First-principles data

1. clean wz-ZnO(10$\bar{1}$0) surface, surface Zn atom (bonded to 3 O, and to Cl of the adsorbate; 0.1 Å above the adsorbate-free surface's top heavy atom; one of 4 alike) beside the adsorbed product of the step HfCl3* → HfCl2* + Cl* (earlier: HfCl4 dissociates at its bond to Cl), surface concentration Γ = 0.75 nm⁻²: r²SCAN ΔSCF on r²SCAN+rVV10 geometries (remark: its lab check passed, but had no case like this; its calibration, in a metal, may not carry over; the product may have lower forms) Zn 2p3/2 core-level binding energy (CLBE, from the surface's pre-adsorption vacuum level, aligned to one measured peak) 1026.77 eV
2. a-InGaZnO$_4$ with OH coverage of 6.9 nm⁻², surface Zn atom (bonded to 4 O; 1.9 Å below the adsorbate-free surface's top heavy atom) beside reacted TaCl5 (split into Cl4Ta (on In and O) and Cl (on Ga)), surface concentration Γ = 0.86 nm⁻²: HSE06 ΔSCF on r²SCAN+rVV10 geometries (remark: its lab check passed, but had no case like this; one small patch, and a learned potential made the glass; the surface is metastable, as it has a lower form; its calibration, in a metal, may not carry over; other products may be lower) Zn 2p3/2 core-level binding energy (CLBE, from the surface's pre-adsorption vacuum level, aligned to one measured peak) 1026.33 eV